Simulation summary

amorphous Ga₂O₃ (a-Ga₂O₃), O atom (bonded to 3 Ga; 2.29 Å from the defect) at an O vacancy (charge +2; the missing O was bonded to 3 Ga; nearest metals Ga at 2.4 Å, Ga at 2.5 Å, Ga at 2.7 Å, Ga at 3.1 Å and Ga at 3.7 Å) by r²SCAN (remark: such values missed their lab check; a learned potential made the glass; includes a lasting rearrangement of the glass) → quadrupole coupling C_Q of ¹⁷O 5.47 MHz, field-gradient asymmetry η 0.42